Simulation summary

crystal & system & method & remark & free energy of adsorption with harmonic vibrational contributions at 200 °C and 10 Pa [eV] & free energy of adsorption with harmonic vibrational contributions at 300 °C and 10 Pa [eV] & free energy of adsorption with harmonic vibrational contributions at 400 °C and 10 Pa [eV] \\
\hline
SiF3I on Si-terminated NbSi2(10-12) & - & optB88-vdW//rev-vdW-DF2 & the same calculation in rev-vdW-DF2 missed its lab check on binding energies & 0.82 & 1.06 & 1.29 \\
AlH2(hfac) adsorbed on Al-terminated θ-CuAl2(001) & hfac: hexafluoroacetylacetonate & RPBE//rev-vdW-DF2 & the same calculation in rev-vdW-DF2 missed its lab check on binding energies & 0.41 & 0.72 & 1.03 \\
MoBr4 adsorbate on a Mo/Si-terminated (110) slab of tetragonal MoSi2 & - & rev-vdW-DF2 & this method missed its lab check on binding energies & -3.96 & -3.66 & -3.36 \\
cyclo-CH2CH2CH2CH2CH2CH2CHCH adsorbed on Rh(211) & - & optB88-vdW//rev-vdW-DF2 & the same calculation in rev-vdW-DF2 missed its lab check on binding energies & -0.76 & -0.48 & -0.20 \\
AlCl adsorbed on Mo(110) & - & rev-vdW-DF2 & this method missed its lab check on binding energies; some starts fell apart, so it may be short-lived & -1.55 & -1.32 & -1.09 \\
NO adsorbed on Si-terminated ZrSi2(021) (axes c < a < b) & - & rev-vdW-DF2 & this method missed its lab check on binding energies; the surface itself rearranges & -1.64 & -1.38 & -1.13 \\
CH3CH(OH)CH2NCH2 adsorption on Ni-terminated δ-Ni2Si(100), axes ordered b < a < c & - & RPBE//rev-vdW-DF2 & the same calculation in rev-vdW-DF2 missed its lab check on binding energies & 0.67 & 0.95 & 1.22 \\
SiCl3OC(CH3)(CHC(CH3)(O)) adsorbed on Si-terminated MnP-type RhSi(011) (axes b < a < c) & - & r2SCAN+rVV10//rev-vdW-DF2 & the same calculation in rev-vdW-DF2 missed its lab check on binding energies; a lower, chelated state may have been missed & -0.89 & -0.58 & -0.27 \\
TiCl3 adsorbed on N/Ti-terminated TiN(100) & - & rev-vdW-DF2 & this method missed its lab check on binding energies & -1.90 & -1.62 & -1.34 \\
MoF5 on Si-terminated Mo3Si(110) & - & r2SCAN+rVV10//rev-vdW-DF2 & the same calculation in rev-vdW-DF2 missed its lab check on binding energies; some starts fell apart, so it may be short-lived & -1.60 & -1.29 & -0.99 \\
CH2CCH2 on Al-terminated RuAl(100) & - & rev-vdW-DF2 & this method missed its lab check on binding energies & -0.46 & -0.19 & 0.07 \\
atomic Cl adsorbed on Si/Ti-terminated C54-TiSi2(131) (axes a < b < c) & - & RPBE//rev-vdW-DF2 & the same calculation in rev-vdW-DF2 missed its lab check on binding energies & -2.91 & -2.71 & -2.51 \\
SiH2F2 adsorbed on Si-terminated IrSi(011) (axes b < a < c) & - & r2SCAN+rVV10//rev-vdW-DF2 & the same calculation in rev-vdW-DF2 missed its lab check on binding energies; some starts fell apart, so it may be short-lived & 0.74 & 0.96 & 1.17 \\
HF(ads) on RhAl(110) with Al/Rh termination & - & optB88-vdW//rev-vdW-DF2 & the same calculation in rev-vdW-DF2 missed its lab check on binding energies & 0.65 & 0.83 & 1.01 \\
AlF2I on Al-terminated Al3Ta(110) & - & optB88-vdW//rev-vdW-DF2 & the same calculation in rev-vdW-DF2 missed its lab check on binding energies & -1.17 & -0.89 & -0.62 \\
C6H6 on the (0001) surface of ruthenium & - & RPBE//rev-vdW-DF2 & the same calculation in rev-vdW-DF2 missed its lab check on binding energies & 0.53 & 0.78 & 1.03 \\
IrF4 on the (111) surface of iridium & - & r2SCAN+rVV10//rev-vdW-DF2 & the same calculation in rev-vdW-DF2 missed its lab check on binding energies & -1.65 & -1.39 & -1.13 \\
O2 adsorbed on Si-terminated NiSi2(111) & - & rev-vdW-DF2 & this method missed its lab check on binding energies; some starts fell apart, so it may be short-lived & -0.81 & -0.59 & -0.37 \\
PF3(ads) on CoSi2(110) with Co/Si termination & - & optB88-vdW//rev-vdW-DF2 & the same calculation in rev-vdW-DF2 missed its lab check on binding energies & -0.19 & 0.06 & 0.31 \\
CpH adsorbed on Ni/Si-terminated NiSi(010) (axes b < a < c) & - & optB88-vdW//rev-vdW-DF2 & the same calculation in rev-vdW-DF2 missed its lab check on binding energies & -0.78 & -0.48 & -0.19 \\
AlHI2 on the (111) surface of copper & - & optB88-vdW//rev-vdW-DF2 & the same calculation in rev-vdW-DF2 missed its lab check on binding energies & -0.87 & -0.61 & -0.36 \\
SiH3OC(CH3)(CHC(CH3)(O)) surface species on Co/Si-terminated CoSi(100) & - & optB88-vdW//rev-vdW-DF2 & the same calculation in rev-vdW-DF2 missed its lab check on binding energies; a lower, chelated state may have been missed & -1.31 & -0.99 & -0.67 \\
ZnCl2 adsorbed on Co(0001) & - & r2SCAN+rVV10//rev-vdW-DF2 & the same calculation in rev-vdW-DF2 missed its lab check on binding energies; some starts fell apart, so it may be short-lived & -0.67 & -0.45 & -0.23 \\
CH2CCH2 bound to the (001) face of β-Mo2N terminated by both molybdenum and nitrogen & - & r2SCAN+rVV10//rev-vdW-DF2 & the same calculation in rev-vdW-DF2 missed its lab check on binding energies & -1.92 & -1.64 & -1.37 \\
TiCl3 on Al-terminated Al3Ti(110) & - & rev-vdW-DF2 & this method missed its lab check on binding energies & -1.26 & -0.99 & -0.72 \\
SiF4(ads) on Ti5Si3(0001) with Si/Ti termination & - & r2SCAN+rVV10//rev-vdW-DF2 & the same calculation in rev-vdW-DF2 missed its lab check on binding energies; run without spin, with rev-vdW-DF2's change with spin added; the program warned about an electronic state & -0.41 & -0.16 & 0.08 \\
adsorbed SiCl2I2 on Si-terminated tetragonal WSi2(112) & - & optB88-vdW//rev-vdW-DF2 & the same calculation in rev-vdW-DF2 missed its lab check on binding energies; an adsorbate has partly split & -0.54 & -0.29 & -0.05 \\
cyclo[C(CHCH3)CHCHCHCH] adsorbed on Al/Ir-terminated IrAl(110) & - & optB88-vdW//rev-vdW-DF2 & the same calculation in rev-vdW-DF2 missed its lab check on binding energies & -0.76 & -0.46 & -0.17 \\
AlCl(ads) on CoAl(110) with Al/Co termination & - & optB88-vdW//rev-vdW-DF2 & the same calculation in rev-vdW-DF2 missed its lab check on binding energies & -1.73 & -1.50 & -1.27 \\
CH3CHCHC(CH3)O(ads) on NiAl(110) with Al/Ni termination & - & rev-vdW-DF2 & this method missed its lab check on binding energies & 0.15 & 0.45 & 0.76 \\